With TM, we obtain for RuSi (ruthenium silicide) (Fm-3m) (remark: doubtful) an average electron speed at the Fermi level of 3.606 10⁵ m/s.
With r2SCAN, we obtain for B19 VPt (Pmma) (+3.6% uniaxial strain along [100]) an average electron speed at the Fermi level of 3.123 10⁵ m/s and a stress along the uniaxial loading direction (positive for tension) of 11.77 GPa.
With PBEsol, we obtain for hcp Cd (at 4.5 gigapascals) (remark: doubtful) an average electron speed at the Fermi level of 12.63 10⁵ m/s.
Calculations on Mn2FeAl intermetallic (Fm-3m) with PBEsol (remark: not the ground state) yield an average electron speed at the Fermi level of 1.290 10⁵ m/s and a max. atomic spin moment ms of 2.464 μB.
Calculations on TaCu2 intermetallic (Immm) with r2SCAN yield an average electron speed at the Fermi level of 5.638 10⁵ m/s.
Calculations on L1₂-ordered Pt3Ag (ε_[110] = -1%, uniaxial) with WC yield an average electron speed at the Fermi level of 4.195 10⁵ m/s.
Calculations on B2 IrAl (Pm-3m) (ε_[001] = +0.75%, uniaxial) with r2SCAN (remark: doubtful) yield an average electron speed at the Fermi level of 4.372 10⁵ m/s.
With optB88-vdW, we obtain for TiNi2Pt intermetallic (P4/mmm) (+3% equibiaxial strain in (001), other strain components zero) an average electron speed at the Fermi level of 1.729 10⁵ m/s.